Calculated properties

PBE predicts that CuSe [#63] (+1.6% biaxial strain in the (001) plane) has a N(E) within ~0.4 eV of E_F of 0.395 states/eV per atom.
rev-vdW-DF2 predicts that Hf₂Se₃Te [#164] (P3m1 order with 12% unlike pairs) has a N(E) within ~0.4 eV of E_F of 0.179 states/eV per atom.
r2SCAN predicts that AlCTaTi [#186] has a N(E) within ~0.4 eV of E_F of 0.322 states/eV per atom.
PBEsol predicts that MnP-type PdSi has a N(E) within ~0.4 eV of E_F of 0.274 states/eV per atom.
PBE+D3(BJ) predicts that S₅Se₃Ta₂W₂ [#156] has a N(E) within ~0.4 eV of E_F of 0.347 states/eV per atom.
rev-vdW-DF2 predicts that MoN₆Nb₅ [#38] (-1% uniaxial strain along [010]) has a N(E) within ~0.4 eV of E_F of 0.215 states/eV per atom.
PBEsol gives Se₆Te₂V₃W [#156] (on the lattice of WMo3Se6Te2) a N(E) within ~0.4 eV of E_F of 0.488 states/eV per atom, a spin polarization P close to the Fermi level of -15.97 % and a highest spin moment of any atom of 0.748 μB.
r2SCAN predicts that NbSe₈W₃ [#25] (remark: doubtful) has a N(E) within ~0.4 eV of E_F of 0.249 states/eV per atom.